formula	space group	method	remark	result
Sc6C2NS2	C2/m	r2SCAN	-	ħω_p 2.65 eV; v_F,rms 4.00 ×10⁵ m/s; λ × ρ_0 29.7 ×10⁻¹⁶ Ω m²; ħω_p,min 2.21 eV; maximum plasma frequency 2.99 eV; ρ_0λ along the best axis 24.3 ×10⁻¹⁶ Ω m²
LaAgSi	Immm	r2SCAN	-	spectral reflectance R(λ) at 450 nm 41 %; spectral reflectance R(λ) at 550 nm 49 %; spectral reflectance R(λ) at 633 nm 46 %; spectral reflectance R(λ) at 650 nm 46 %
Sc3Fe2Si3	Cmcm	r2SCAN	metallic, and in good metals electrons carry most of the heat	Pugh's ratio B/G 1.29; v_l 7.21 km/s; transverse sound velocity 4.45 km/s; average speed of sound 4.91 km/s; Debye temperature θ_D 580 K; κ_ph,min 1.4 W m⁻¹ K⁻¹
AgPuBr6	C2/m	HSE06	-	calculated band-gap energy 0.91 eV
V5Rh6Zn	Immm	r2SCAN	-	mean atoms-in-molecules (AIM) charge on V 1.09 e; mean atoms-in-molecules (AIM) charge on Rh -0.96 e; mean atoms-in-molecules (AIM) charge on Zn 0.30 e
Na2CeMnSe4	P2/m	r2SCAN shifted to the HSE06 gap	-	long-wavelength index of refraction 2.64; high-frequency relative permittivity 6.97; refractive index at 589 nm 2.31; static electronic birefringence 0.439; birefringence at 589 nm 0.451; direct optical absorption onset E_onset at 1 μm⁻¹ 1.45 eV
MoPd2Au	P4/mmm	r2SCAN	-	volume 15.6 Å^3/atom
CuCo4InSe8	F-43m	r2SCAN	-	volume 19.0 Å^3/atom